Bi2Sb2Se3Te3 in Pm, sheet, 1 layer by PBE+D3(BJ) => E_form -0.15 eV/atom
boron arsenide in P-6m2, freestanding sheet, 1L by rev-vdW-DF2 (remark: doubtful) => E_form 0.45 eV/atom